Calculated properties

the aqueous conversion of [WO3(C2H3NO2)]²⁻ (distorted trigonal bipyramidal, singlet, ligand bound by 1 O on N and 1 carbonyl O) to [WO3(C2H4NO2)(OH)]²⁻ (octahedral, singlet, ligand bound by 1 O on N and 1 carbonyl O, protonated at amide N) (balanced by liquid water; ligand, in any protonation state: acetohydroxamate) was studied in PBE0-D3(BJ)/SMD//B3LYP-D4 with no outer waters (remark: not checked against measurements), where its standard Gibbs energy difference (products − reactants) at 25 °C equals 25.7 kJ/mol.
A C atom (in C4H10AlO; bonded to 3 H and C; one of 2 alike) of the adsorbed product of the step O-H* + AlMe2(OiPr) → O-AlMe(OiPr)* + CH4 on amorphous SiO₂ with a surface OH density of 4.1 nm⁻² (coverage 0.69 per nm²) was studied in PBEsol ΔSCF on r2SCAN+rVV10 geometries (remark: not checked against measurements; one small patch, and a learned potential made the glass; the surface is metastable, as it has a lower form; the product may have lower forms), where its C 1s ΔBE relative to C bound to 3 H and C in gas-phase DMAI equals -0.21 eV.
the gas-phase abstraction Sc(MeCp)3 + OH → Sc(cyclo[C(CH2)CHCHCHCH])(MeCp)2 + H2O was studied in ωB97X-D3(BJ), where its bond length r(C–H) (reactant 1, reacting bond) equals 1.10 Å, its Mayer bond order of the reacting C-H bond in the first reactant equals 0.96, its Sc Hirshfeld charge (first reactant) equals 0.42 e and its Hirshfeld charge of the reaction-site C atom in the first reactant equals -0.11 e.
The recoil ejection of Si from the surface of bare CoSi2(111), ending in a Si-Co-Si trilayer (kick along the outward normal to the Si atom, which has 3 Si-Si and 3 Si-Co bonds to the surface and is outermost, 1.10 nm² cell at 0 K, one trajectory after a recoil of 6.962 eV) was studied in r2SCAN molecular dynamics, where its height gained by the silicon atom after 89.27 fs equals 3.53 Å and its height gained by the silicon atom after 121.07 fs equals 4.06 Å.